Calculated properties

formula & symmetry & theory & deformation potential constant E_1 for electrons [eV] \\
\hline
Ga4SSe3 & P63mc & strained cells' levels (r2SCAN, without spin-orbit coupling) & 3.6 \\
Cd3Te2Se & Cc & strained cells' levels (r2SCAN, without spin-orbit coupling) & 4.8 \\
Ba3CeSe7 & Imm2 & strained cells' levels (r2SCAN, without spin-orbit coupling) & 0.7 \\
AgGaSeS & Cc & strained cells' levels (r2SCAN, without spin-orbit coupling) & 5.8 \\
Cu2O16Sb4Zn3 & P1 & strained cells' levels (r2SCAN, without spin-orbit coupling) & 1.6 \\
BaIn4Se7 & Pmn21 & strained cells' levels (r2SCAN, without spin-orbit coupling) & 1.5 \\
LaS6Y3 & P21/m & strained cells' levels (r2SCAN, without spin-orbit coupling) & 3.5 \\
Bi2La4O9 & P1 & strained cells' levels (r2SCAN, without spin-orbit coupling) & 1.5 \\